Calculated properties

N on O's site near the interface of amorphous SiO2 on amorphous InGaZnO4, 1.3 Å into the amorphous InGaZnO4 from interface 1
functional: r²SCAN
remark: one site in one model; the glass itself may hold the carrier; the same calculation in HSE06 missed its lab check
transition level above valence band of amorphous InGaZnO4 (0/-1): 1.31 eV